Compound & Case & Functional & Lowest Hirshfeld partial charge on any Nb atom [e] & Highest net charge on an individual niobium atom from Hirshfeld population analysis [e] & Lowest Hirshfeld partial charge on any Cl atom [e] & Highest net charge on an individual chlorine atom from Hirshfeld population analysis [e] & Minimum Hirshfeld spin population on any Nb atom & max. Hirshfeld spin on any one Nb atom \\
\hline
gaseous [(NbCl5)2]⁻ & doublet, anion of: niobium pentachloride dimer & ωB97X-D3(BJ) & 0.53 & 0.70 & -0.29 & -0.17 & 0.01 & 0.80 \\